{"compound": "GaVCl3", "space_group": "Cmcm", "method": "r2SCAN+U+rVV10", "density [g/cm³]": 3.05, "energy above competing phases [meV/atom]": 106}